DFT results

r²SCAN+SOC gives mobile holes (h⁺) in melilite-type barium magnesium disilicate (remark: The holes are so heavy that they may hop rather than move in bands, which the calculation assumes) an absolute Seebeck coefficient S(T = 600 K) at doping level N = 1e+18 cm⁻³ of 831 μV/K, an absolute Seebeck coefficient S(T = 600 K) at doping level N = 1e+19 cm⁻³ of 632 μV/K, an absolute Seebeck coefficient S(T = 600 K) at doping level N = 1e+20 cm⁻³ of 434 μV/K and an absolute Seebeck coefficient S(T = 600 K) at doping level N = 1e+21 cm⁻³ of 235 μV/K.
HSE06+SOC gives mobile holes (h⁺) in cubic SZO an absolute Seebeck coefficient S(T = 600 K) at doping level N = 1e+18 cm⁻³ of 803 μV/K, an absolute Seebeck coefficient S(T = 600 K) at doping level N = 1e+19 cm⁻³ of 605 μV/K, an absolute Seebeck coefficient S(T = 600 K) at doping level N = 1e+20 cm⁻³ of 407 μV/K and an absolute Seebeck coefficient S(T = 600 K) at doping level N = 1e+21 cm⁻³ of 212 μV/K.
HSE06+SOC gives electrons in LaAlH6 [R-3m] an absolute Seebeck coefficient S(T = 600 K) at doping level N = 1e+18 cm⁻³ of -592 μV/K, an absolute Seebeck coefficient S(T = 600 K) at doping level N = 1e+19 cm⁻³ of -398 μV/K, an absolute Seebeck coefficient S(T = 600 K) at doping level N = 1e+20 cm⁻³ of -226 μV/K and an absolute Seebeck coefficient S(T = 600 K) at doping level N = 1e+21 cm⁻³ of -98 μV/K.
r²SCAN+SOC predicts that mobile holes (h⁺) in RhYTe [No. 216] (remark: The undoped crystal's own electrons and holes change the coefficient by 10 μV/K or more up to 10¹⁹ per cm³ at 900 K, and the second set's often at heavier doping and lower temperature too. Those values hang on the gap, and on giving electrons and holes the same relaxation time. r2SCAN usually makes a gap too narrow. HSE06 gives these bands a gap of 0.79 eV) has an absolute Seebeck coefficient S(T = 600 K) at doping level N = 1e+18 cm⁻³ of 483 μV/K, an absolute Seebeck coefficient S(T = 600 K) at doping level N = 1e+19 cm⁻³ of 300 μV/K, an absolute Seebeck coefficient S(T = 600 K) at doping level N = 1e+20 cm⁻³ of 143 μV/K and an absolute Seebeck coefficient S(T = 600 K) at doping level N = 1e+21 cm⁻³ of 60 μV/K.
HSE06+SOC predicts that electrons in Sr2CaAl2As4 [C2/m] has an absolute Seebeck coefficient S(T = 600 K) at doping level N = 1e+18 cm⁻³ of -496 μV/K, an absolute Seebeck coefficient S(T = 600 K) at doping level N = 1e+19 cm⁻³ of -302 μV/K, an absolute Seebeck coefficient S(T = 600 K) at doping level N = 1e+20 cm⁻³ of -137 μV/K and an absolute Seebeck coefficient S(T = 600 K) at doping level N = 1e+21 cm⁻³ of -47 μV/K.
HSE06+SOC gives mobile holes (h⁺) in ScNaCl$_{4}$ [No. 60] (remark: The holes are so heavy that they may hop rather than move in bands, which the calculation assumes) an absolute Seebeck coefficient S(T = 600 K) at doping level N = 1e+18 cm⁻³ of 775 μV/K, an absolute Seebeck coefficient S(T = 600 K) at doping level N = 1e+19 cm⁻³ of 576 μV/K, an absolute Seebeck coefficient S(T = 600 K) at doping level N = 1e+20 cm⁻³ of 379 μV/K and an absolute Seebeck coefficient S(T = 600 K) at doping level N = 1e+21 cm⁻³ of 189 μV/K.
HSE06+SOC predicts that holes in Na4OI2 [I4/mmm] has an absolute Seebeck coefficient S(T = 600 K) at doping level N = 1e+18 cm⁻³ of 802 μV/K, an absolute Seebeck coefficient S(T = 600 K) at doping level N = 1e+19 cm⁻³ of 604 μV/K, an absolute Seebeck coefficient S(T = 600 K) at doping level N = 1e+20 cm⁻³ of 407 μV/K and an absolute Seebeck coefficient S(T = 600 K) at doping level N = 1e+21 cm⁻³ of 221 μV/K.
HSE06+SOC gives mobile holes (h⁺) in calcium hydride iodide (CaHI) [No. 129] an absolute Seebeck coefficient S(T = 600 K) at doping level N = 1e+18 cm⁻³ of 588 μV/K, an absolute Seebeck coefficient S(T = 600 K) at doping level N = 1e+19 cm⁻³ of 391 μV/K, an absolute Seebeck coefficient S(T = 600 K) at doping level N = 1e+20 cm⁻³ of 206 μV/K and an absolute Seebeck coefficient S(T = 600 K) at doping level N = 1e+21 cm⁻³ of 90 μV/K.